DFT results

B2 CuBe by phonons alone in PBEsol, at 300 K → electron MFP at 300 K 16.2 nm
Ni2GaAl2 (P-3m1) by phonons alone in PBEsol, at 300 K → electron MFP at 300 K 26.0 nm
Mg6Rh3Sn (P4/mmm) by phonons alone in PBEsol, at 300 K → electron MFP at 300 K 14.9 nm
Sc2ZnB6 (Pbam) by phonons alone in PBEsol, at 300 K → electron MFP at 300 K 12.3 nm
Y5SeS4 (I4/m) by phonons alone in PBEsol, at 300 K → electron MFP at 300 K 4.8 nm
NiBe4Zn (F-43m) by phonons alone in PBEsol, at 300 K → electron MFP at 300 K 17.9 nm
Ca2Mg2Cu6Zn9 (R-3m) by phonons alone in PBEsol, at 300 K → electron MFP at 300 K 11.3 nm
Zr5BSb3 (P63/mcm) by phonons alone in PBEsol, at 300 K → electron MFP at 300 K 10.3 nm
SrCaNi2H6 (Fm-3m) by phonons alone in PBEsol, at 300 K → electron MFP at 300 K 46.3 nm
Zr2CBr2 MXene by phonons alone in PBEsol, at 300 K → electron MFP at 300 K 16.3 nm
Mg2InB2 (P-6m2) by phonons alone in PBEsol, at 300 K → electron MFP at 300 K 19.8 nm
Ti6Si2C (P-62m) by phonons alone in PBEsol, at 300 K → electron MFP at 300 K 10.8 nm
CoNiBe2 (Fm-3m) by phonons alone in PBEsol, at 300 K → electron MFP at 300 K 24.0 nm
Sn5Sb6 (R-3m) by phonons alone in PBEsol, at 300 K → electron MFP at 300 K 9.2 nm
Pd6Zn7 (Immm) by phonons alone in PBEsol, at 300 K → electron MFP at 300 K 23.6 nm
AcNiGe2Si (I4mm) by phonons alone in PBEsol, at 300 K → electron MFP at 300 K 16.8 nm